Simulation summary

PET-OMAD-S (machine-learned potential) run on orthorhombic Y4AsTe3 (#65) finished: G_VRH = 32.24 GPa, VRH Young's modulus = 83.81 GPa, Hill-averaged Poisson ratio = 0.300, longitudinal acoustic velocity (polycrystalline average) = 4.245 km/s, transverse elastic wave velocity in the polycrystal = 2.271 km/s, Debye temperature (elastic) = 251.7 K
Stillinger-Weber (force field) run on trigonal Hg4SSeTe2 (#156) finished: G_VRH = 16.25 GPa, VRH Young's modulus = 43.87 GPa, elastic constant C11 = 70.04 GPa, elastic constant C12 = 38.82 GPa, elastic constant C13 = 35.86 GPa, elastic constant C33 = 77.35 GPa
PET-OMat-S (machine-learned potential) run on cubic Ti2RuCu (#225) finished: G_VRH = 35.94 GPa, VRH Young's modulus = 100.5 GPa, elastic constant C11 = 186.4 GPa, elastic constant C12 = 153.2 GPa, elastic constant C44 = 59.86 GPa, Hill-averaged Poisson ratio = 0.398
PET-MAD-S 1.6 (machine-learned potential) run on rhombohedral ZnHfF6 (#148) finished: G_VRH = 20.70 GPa, VRH Young's modulus = 42.11 GPa, elastic constant C11 = 37.35 GPa, elastic constant C12 = -16.89 GPa, elastic constant C13 = 16.55 GPa, elastic constant C33 = 70.15 GPa
PET-OMat-S (machine-learned potential) run on trigonal HfPdTe4 (#164) finished: G_VRH = 12.83 GPa, VRH Young's modulus = 32.52 GPa, elastic constant C11 = 68.82 GPa, elastic constant C12 = 22.32 GPa, elastic constant C13 = 12.13 GPa, elastic constant C33 = 20.34 GPa
PET-OMAD-S (machine-learned potential) run on tetragonal SrRh2SiAs (#107) finished: G_VRH = 60.87 GPa, VRH Young's modulus = 150.9 GPa, elastic constant C11 = 195.3 GPa, elastic constant C12 = 78.88 GPa, elastic constant C13 = 64.42 GPa, elastic constant C33 = 107.9 GPa
PET-OMat-S (machine-learned potential) run on Hf2SiGe (Pmn21) finished: G_VRH = 74.61 GPa, VRH Young's modulus = 189.4 GPa, ω_max(Γ) of the simulation cell = 342.5 cm-1, excess enthalpy over a mechanical mixture of Pnma HfSi and Pnma HfGe = 15.87 meV per atom, Hill-averaged Poisson ratio = 0.270, longitudinal acoustic velocity (polycrystalline average) = 4.709 km/s
PET-OMat-S (machine-learned potential) run on PbSi3Ge4 (P3m1) finished: G_VRH = 32.13 GPa, VRH Young's modulus = 81.15 GPa, elastic constant C11 = 98.63 GPa, elastic constant C12 = 31.46 GPa, elastic constant C13 = 36.54 GPa, elastic constant C33 = 107.7 GPa
SevenNet-0 (machine-learned potential) run on tetragonal LaRh2AsP (#107) (remark: doubtful: it relaxed to a cell whose proportions differ from the given one's by over 8%) finished: G_VRH = 19.95 GPa, VRH Young's modulus = 56.32 GPa, elastic constant C11 = 165.4 GPa, elastic constant C12 = 93.71 GPa, elastic constant C13 = 92.87 GPa, elastic constant C33 = 103.4 GPa
SevenNet-0 (machine-learned potential) run on cubic Ru4NiPd3P4 (#215) finished: G_VRH = 42.35 GPa, VRH Young's modulus = 119.6 GPa, ω_max(Γ) of the simulation cell = 347.4 cm-1, excess enthalpy over a mechanical mixture of F-43m RuPdP and F-43m RuNiP = 1.473 meV per atom, Hill-averaged Poisson ratio = 0.413, longitudinal acoustic velocity (polycrystalline average) = 5.729 km/s
PET-OMat-S (machine-learned potential) run on hexagonal EuIr3B2 (#191) finished: G_VRH = 125.3 GPa, VRH Young's modulus = 317.1 GPa, elastic constant C11 = 389.8 GPa, elastic constant C12 = 122.2 GPa, elastic constant C13 = 154.9 GPa, elastic constant C33 = 387.9 GPa
PET-MAD-S 1.6 (machine-learned potential) run on monoclinic InGaBAs3 (#8) finished: G_VRH = 46.80 GPa, VRH Young's modulus = 116.2 GPa, Hill-averaged Poisson ratio = 0.242, hardness (Vickers, empirical estimate) = 7.067 GPa, longitudinal acoustic velocity (polycrystalline average) = 4.970 km/s, transverse elastic wave velocity in the polycrystal = 2.899 km/s